Simulation summary

BeSiAs$_2$ (Pmc2$_1$) was studied in r2SCAN+rVV10, where its formation energy equals -0.28 eV/atom.

PtSnTe (Pca21) was studied in r2SCAN+rVV10, where its formation energy equals -0.58 eV/atom.

LiCo$_2$O$_4$ (P2/m) was studied in r2SCAN meta-GGA, where its formation energy equals -1.48 eV/atom.

Within r2SCAN+U, PbTi$_2$O$_6$ (C2/m) is found to have a formation energy of -2.54 eV/atom.

Li$_2$Mg$_5$Ti$_3$O$_5$N$_3$F$_2$ (P4mm) was studied in r2SCAN+rVV10, where its formation energy equals -2.74 eV/atom.

Within HSE06 hybrid DFT, Sr$_2$CaONH (Pnma) is found to have a formation energy of -1.34 eV/atom.

GdV$_3$O$_6$ (P2$_1$2$_1$2$_1$) was studied in r2SCAN meta-GGA, where its formation energy equals -2.94 eV/atom.

Ta$_7$Nb$_2$Au$_4$C$_6$ (P2/m) was studied in r2SCAN meta-GGA, where its formation energy equals -0.53 eV/atom.